| Formula | Symmetry | System | Theory | Remark | Result |
|---|---|---|---|---|---|
| the gas-phase dissociative ionization e⁻ + 1,4-C6H4(NH2)2 → C6H7N2 (SMILES [NH]c1ccc(N)cc1) + H⁺ + 2 e⁻ | - | parent molecule: 1,4-diaminobenzene | ωB97M-V//ωB97X-D3(BJ) | - | thermochemical threshold energy at 0 K 17.10 eV |
| aqueous-phase Si–C bond cleavage by H2O in a Si(CH₃)₂(OH)-CH₃ cluster model of low-k organosilicate glass | - | 3 further explicit waters, in pure water, dissociative path | B3LYP-D4/C-PCM | this method missed its lab check | Gibbs energy rise at 25 °C (between the two points that set ωB97M-V's barrier) 196.6 kJ/mol |
| gaseous (cyclopentadienyl)trimethoxotitanium (TiCp(OMe)3) | - | O atom (bonded to C and Ti; one of 3 alike), molecule in isolation | r²SCAN ΔSCF on r²SCAN+rVV10 geometries | - | core-level O 1s binding energy (from the vacuum level, calibrated to one measured line) 536.55 eV; core-level O 1s binding-energy shift (relative to O bonded to 2 H in gaseous H2O) -3.35 eV; initial-state part of the O 1s shift (relative to O bonded to 2 H in gaseous H2O) -0.62 eV; final-state (screening) part of the O 1s shift (relative to O bonded to 2 H in gaseous H2O) -2.73 eV |
| m-HfO₂ | - | vacancy on the Hf sublattice paired with a vacancy on the O sublattice, lowest-energy structure taken separately for each charge | DD-r²SCAN | the supercell may bias an open shell's anisotropy; a doubtful electronic state; not checked against measurements | lowest principal value of the elastic dipole (positive if it expands the crystal) (charge -3, Fermi level at the valence band top) 1.9 eV; middle principal value of the elastic dipole (positive if it expands the crystal) (charge -3, Fermi level at the valence band top) 6.1 eV; highest principal value of the elastic dipole (positive if it expands the crystal) (charge -3, Fermi level at the valence band top) 18.1 eV |
| bare Pnma-NiSi(010) (shortest cell edge along b) | - | surface Ni atom (bonded to 4 Si, and to 2 Si of the adsorbate; 0.2 Å above the adsorbate-free surface's top heavy atom) beside reacted Si2H6 (split into H4Si2 (on Ni) and 2 × H (on Si)), at a coverage of 0.89/nm² | RPBE ΔSCF on r²SCAN+rVV10 geometries | its lab check passed, but had no case like this; the thin slab distorts; the surface is metastable, as it has a lower form; its calibration, in a metal, may not carry over; other products may be lower | core-level Ni 2p3/2 binding energy (from the Fermi level, calibrated to one measured line) 853.58 eV |
| reaction Ni(dmap)2* + H* → Ni(dmap)* + Hdmap* on Ni(111) | - | Hdmap: 1-dimethylamino-2-propanol, dmap: 1-dimethylamino-2-propoxide | rev-vdW-DF2 | the saddle is only one stage's, and another may be higher; DFT didn't follow the whole path | Ni-O distance in the transition state (breaking bond) 1.96 Å; O-H distance in the transition state (forming bond) 1.44 Å; magnitude of the transition state's imaginary frequency (rigid slab) 1118 cm-1; net Bader charge on the adsorbate in the transition state -0.17 e; zero-point correction to the forward barrier -0.09 eV |
| the gas-phase dissociative ionization e⁻ + TaOF → TaF + O⁺ + 2 e⁻ | - | - | CCSD(T)//ωB97X-D3(BJ) | not checked against measurements; spin-contaminated | thermochemical threshold energy at 0 K 21.33 eV |
| gas-phase reaction SiH3(NHtBu) → SiH3(NH2) + Me2C=CH2 | - | - | ωB97M-V//PBE0-D3(BJ) | not checked against measurements | activation enthalpy at 298 K (one step) 295.9 kJ/mol; Gibbs energy of activation at 298 K and 1 bar (one step) 293 kJ/mol; Gibbs energy of activation at 500 K and 1 bar (one step) 290 kJ/mol; Gibbs energy of activation at 700 K and 1 bar (one step) 288 kJ/mol |
| quartz (SiO₂) | No. 154 | Si-site As paired with a F interstitial defect, charge +1, spin 1/2, about C1 symmetry, nucleus: Si with 4 O at 1.60 to 1.65 Å, 2.57 Å from the atom with the most spin | DD-PBE0 on HSE06 geometries | the isotropic part lacks core polarization | isotropic ²⁹Si hyperfine coupling a 14.4 MHz; axial ²⁹Si hyperfine coupling b (A∥ = a + 2b) -0.74 MHz |
| reaction Ru(C6H6)(chd)* + O* → Ru(chd)* + cyclo[CH(O)CHCHCHCHCH]* on Ru(10-15) | - | chd: 1,3-cyclohexadiene | harmonic transition-state theory on RPBE//rev-vdW-DF2 | an earlier saddle may be higher | log10 of the forward rate constant in s⁻¹ (200 °C, per site at unit coverages) -9.9; log10 of the forward rate constant in s⁻¹ (300 °C, per site at unit coverages) -5.8; log10 of the forward rate constant in s⁻¹ (400 °C, per site at unit coverages) -3.0; log10 of the backward rate constant in s⁻¹ (300 °C, per site at unit coverages) -10.9 |
| amorphous Ga-Zn oxide (Ga:Zn = 5:1) | - | O atom (bonded to 4 Ga; 3.31 Å from the defect) at an O vacancy (charge 0; the missing O was bonded to 2 Ga and 2 Zn; nearest metals Ga at 1.5 Å, Ga at 1.7 Å, Zn at 2.5 Å, Zn at 2.6 Å and Ga at 3.3 Å) | LAK on r²SCAN geometries | such values missed their lab check; a learned potential made the glass | quadrupole coupling C_Q of ¹⁷O -2.77 MHz |
| the gas-phase dissociative ionization e⁻ + Pt(cod) → Pt + cod⁺ + 2 e⁻ | - | cod: 1,5-cyclooctadiene | ωB97M-V//ωB97X-D3(BJ) | not checked against measurements; a ground state's spin is unsure | thermochemical threshold energy at 0 K 10.77 eV |
| wurtzite GaN with Li on 2.08% of the cation sites and Hf on 4.17% of the cation sites | - | stress-free, one quasi-random Ga45Hf2LiN48 cell, single domain | r²SCAN+rVV10 | this method missed its lab check | piezoelectric constant d33 3.5 pm/V; piezoelectric constant d31 -1.7 pm/V; piezoelectric constant d15 -3.3 pm/V; piezoelectric constant d33,f of a clamped film (along c) 2.54 pm/V |
| I⁻ + FeI(CO)₃⁺ ion-pair channel of gas-phase FeI₂(CO)₃ under electron impact | - | - | r²SCAN-D4//ωB97X-D3(BJ) | not checked against measurements; a ground state's spin is unsure | thermochemical threshold energy at 0 K 6.89 eV |
| aqueous conversion of [In(C2H3O3)(H2O)4]²⁺ (octahedral, singlet, ligand bound by 1 alcohol OH and 1 carboxyl O, protonated at coordinated alcohol O) to [In(C2H3O3)(H2O)6]²⁺ (dodecahedral, singlet, ligand bound by 1 alcohol OH and 1 carboxyl O, protonated at coordinated alcohol O) | - | balanced by liquid water; ligand, in any protonation state: glycolate | LC-ωPBE-D3(BJ)/SMD//B3LYP-D4 with no outer waters | not checked against measurements | standard Gibbs energy change at 25 °C 36.6 kJ/mol |
| the gas-phase dissociative electron attachment e⁻ + TiCl(NH2) → Ti(NH2) + Cl⁻ | - | - | r²SCAN-D4//ωB97X-D3(BJ) | not checked against measurements | thermochemical threshold energy at 0 K 1.52 eV |
| amorphous In₂O₃ | - | O atom (bonded to 4 In; 3.73 Å from the defect) at interstitial H (charge -1; as a hydroxyl; nearest metals In at 2.6 Å, In at 2.7 Å, In at 2.7 Å, In at 3.2 Å and In at 3.2 Å) | HSE06 on r²SCAN geometries | such values missed their lab check; a learned potential made the glass; it may ionize in a larger cell; metals trap two of the electrons, and in HSE06 such forms are almost never as stable as charge +1; includes a lasting rearrangement of the glass | quadrupole coupling C_Q of ¹⁷O 1.66 MHz |
| the gas-phase dissociative ionization e⁻ + NH2OH → HONH⁺ + H + 2 e⁻ | - | parent molecule: hydroxylamine | ωB97M-V//ωB97X-D3(BJ) | - | thermochemical threshold energy at 0 K 13.03 eV |
| wurtzite GaN | - | Ga-site Cu, charge +1, spin 3/2, about C3v symmetry, nucleus: Cu with 4 N at 1.96 Å, part of the defect and with the most spin | PBEsol on HSE06 geometries | transition-metal guests' couplings missed their lab check; much of the isotropic part may be the PAW potential's error; the orbital term is left out, and may be large | isotropic ⁶³Cu hyperfine coupling a -115 MHz |
| N dangling bond (backed by three Ga) with added H near the interface of Si3N4 on the polar faces of Al0.25Ga0.75N | - | distance from interface 2 1.0 Å, within Al₀.₂₅Ga₀.₇₅N, (000-1) N-face in contact with Si₃N₄ | HSE06 | one site in one model; shallow levels aren't counted; a lower structure may be missing | stable charge across the gap of Al0.25Ga0.75N 0.00 e |
| interstitial F at the coincidence interface of RuAl(110) with Ta-terminated WC-type TaN(0001) | - | one solute atom per 1.51 nm², matched at 6:10 surface cells, rotated by 24.7°, TaN strained by 1.6% and -0.5% | RPBE | not checked against measurements; an idealized interface, with no sites tried inside the TaN | segregation energy from an interstitial site in bulk RuAl (negative if bound) (most stable site) -1.96 eV |
| bulk SiGe (F-43m) in which 3.7% of the germanium sites are occupied by bismuth (impurity density 8.7×10²⁰ cm⁻³) | - | neutral dopants arranged periodically in an ordered alloy, fixed undoped r2SCAN cell, without spin-orbit interaction | TASK on r²SCAN geometries | not checked against measurements | band velocity relative to the undoped band's (corrected for the array's band folding, at the Fermi surface) 0.99; spectral weight kept by the unfolded band (at the Fermi surface) 90 %; share of the band on Bi (at the Fermi surface) 6.4 %; share of the band on the replaced atom before doping (at the Fermi surface) 2.0 % |
| gaseous ReI4 | - | name: rhenium tetraiodide | ωB97M-V without VV10//ωB97X-D3(BJ) | - | dipole moment 0.00 D |
| Cl/Si(001)-(2×1) | - | neutral C atom on Si's site, 2.36 nm² supercell | r²SCAN+rVV10 | this method missed its lab check | segregation energy from the ninth atomic layer to the sixth atomic layer (negative if favourable) -0.03 eV |